DFT results

| formula | space group | system | functional | result |
|---|---|---|---|---|
| Be2GaPN4 | I-4, no. 82 | interstitial Na (Na_i) | r²SCAN, against HSE06's band edges | defect's donor level, below the conduction-band bottom 1.93 eV; defect's deepest level, from the nearer band edge 1.93 eV |
| (100)-oriented La2AcNi6B6C3 surface | Fmmm, no. 69 | treated as non-magnetic | DFT (r2SCAN) | surface energy 1.32 J/m2 |
| Na6SrBr8 | Fm-3m | - | r²SCAN+rVV10 | volume 28.0 Å³/atom |
| Y6Mg5Si4 | Immm, no. 71 | - | DFT (r2SCAN) | energy of formation -0.41 eV/atom |